Simulation summary

At the PBEsol level, the neutral point defect Cu_Ag (12-fold site) in AgCu2 [C2/m, monoclinic] (36-atom host supercell, Ag-rich regime) (remark: doubtful: it relaxed to a cell whose proportions differ from the given one's by over 8%) shows an E_form of 0.3 eV.
At the HSE06 level, BaBi2MgO5 [Immm, orthorhombic] shows an atomic volume of 15 Å³/atom.
At the r²SCAN+D3(BJ) level, a sheet of InS2SbSe [P21/m, monoclinic] (thickness 1 layer) shows a CBM depth below vacuum of 4.2 eV.
At the optB88-vdW level, the (11-20) surface of SrPtZn [P-6m2] (8.6 Å film) (remark: doubtful: it includes the strain energy of another functional's geometry) shows a surface formation energy of 1.0 J/m^2.
According to r²SCAN, the point defect Se_C (site 4 of 5) in C5Nb4W2 [C2, monoclinic] (on 1 of 15 sublattice sites) has a cell length a of 5.502 Å, a b of 9.455 Å, a c-axis lattice parameter of 5.479 Å, an average bond length at the dopant site (6 nearest neighbors) of 2.533 Å and a relative change in mean atomic volume of 3.120 %.
At the TASK level, the (11-20) surface of Sc2SbTe [R-3m] (8.2 Å film) shows a WF of 3.2 eV.
According to r²SCAN, Ga2SiTe [I-42d, tetragonal] has a bulk elastic modulus of 57 GPa.
At the PBEsol+DMFT level, the neutral point defect V_Mo in MoNi7 [Fm-3m, cubic] (32 atoms per supercell) shows a long-time d-shell moment in the paramagnet (maximum over sites) of 0.349 μB and a maximum short-time (τ = 0) d-shell moment of 1.802 μB.
At the HSE06 level, the (110) surface of NbRhSb [F-43m] (10.9 Å film) (remark: doubtful: it includes the strain energy of another functional's geometry) shows a surface formation energy of 1.1 J/m^2.
At the r²SCAN level, the (001) OSrY surface [C2/m, monoclinic] (thickness t = 7.8 Å) shows a WF of 2.5 eV.
At the HSE06 level, the (010) InLa2O6Sc surface [P21/c, monoclinic] (thickness t = 8.5 Å) shows a CBM depth below vacuum of 2.4 eV.
At the HSE06 level, the (100) Mo6NbTaTi surface [Fmm2, orthorhombic] (thickness t = 9.1 Å) (remark: doubtful) shows a density of states within about 0.2 eV of the Fermi energy of 0.670 states/eV per atom.